Simulation summary

| formula | space group | system | method | remark | result |
|---|---|---|---|---|---|
| CuAu-I-type GaSb0.5As0.5 | - | point defect O(Sb) | DD-RSH-CAM | further charges may be stable | ε(+/-) − Ev 0.08 eV; Ec − ε(+/-) 0.61 eV |
| ternary skutterudite Rh2Ge3Se3 | - | point defect H(i) | HSE06 hybrid DFT | - | ε(+/-) − Ev 0.22 eV; Ec − ε(+/-) 0.75 eV |
| 2H-MoS2 | - | point defect Li(Mo) | r2SCAN+rVV10 with HSE06 band edges | - | ε(2-/3-) − Ev 1.43 eV; Ec − ε(2-/3-) 0.04 eV |
| BaSiN2 | Cmce | interstitial N | r2SCAN with HSE06 band edges | - | ε(2+/+) − Ev 0.16 eV; Ec − ε(2+/+) 3.96 eV; ε(+/0) − Ev 0.92 eV; Ec − ε(+/0) 3.21 eV |
| CsOH·3H2O | P21/c, #14 | point defect Ba(Cs) | r2SCAN+rVV10 with HSE06 band edges | - | ε(0/-) − Ev 6.51 eV; Ec − ε(0/-) 0.00 eV |
| C12H16CaK2N12O16 | C2/m, #12 | point defect V(H), site 8j at 0.18 0.31 0.17 | r2SCAN+rVV10 with HSE06 band edges | - | ε(+/0) − Ev 1.11 eV; Ec − ε(+/0) 5.09 eV; ε(0/-) − Ev 1.94 eV; Ec − ε(0/-) 4.26 eV |
| IrP2 (iridium phosphide) | P21/c, #14 | point defect V(P), site 4e at 0.34 0.62 0.13 | DD-RSH-CAM | further charges may be stable | ε(+/0) − Ev 0.42 eV; Ec − ε(+/0) 0.52 eV |
| KAgHfTe2Se | P21/m, #11 | point defect V(Hf) | HSE06 hybrid DFT | further charges may be stable | ε(0/3-) − Ev 0.39 eV; Ec − ε(0/3-) 0.23 eV |
| Al4SbAs3 | P-43m | As vacancy | DD-RSH-CAM | - | ε(3+/+) − Ev 0.12 eV; Ec − ε(3+/+) 1.35 eV; ε(+/-) − Ev 0.75 eV; Ec − ε(+/-) 0.73 eV |
| Ca2Al2Hf2O9 (calcium aluminum hafnium oxide) | Pbcn, #60 | point defect Hf(Al) | r2SCAN with HSE06 band edges | - | ε(2-/3-) − Ev 6.51 eV; Ec − ε(2-/3-) 0.34 eV |
| Ba2ScSbO6 | Fm-3m | O vacancy | DD-RSH-CAM | further charges may be stable | ε(2+/0) − Ev 3.34 eV; Ec − ε(2+/0) 3.50 eV |
| SrAs2O6 | P-31m, #162 | point defect Mo(As) | DD-RSH-CAM | - | ε(0/-) − Ev 5.53 eV; Ec − ε(0/-) 2.07 eV |